{"compound": "SiMe3(NMe2) adsorbed on bare Si(111), with adatoms and rest atoms (2×2)", "system": "coverage 0.65 per nm², intact", "method": "r2SCAN+rVV10", "shortest bond from adsorbate N to surface Si [Å]": 1.96, "largest change in Si-N bond length on adsorption [Å]": 0.126, "largest change in C-N bond length on adsorption [Å]": 0.044, "largest change in Si-C bond length on adsorption [Å]": -0.016}
{"compound": "NH₃ adsorbed on N-precovered (5.9 nm⁻²) Si-terminated NbSi₂(101̄2)", "system": "1.53 nm² cell", "method": "rev-vdW-DF2", "remark": "the surface itself rearranges; the layer rearranges into a lower form than its reference; an adsorbed state may be short-lived", "shortest N–Si bond length between adsorbate and surface [Å]": 1.99, "d(N–H) in the adsorbate [Å]": 1.03}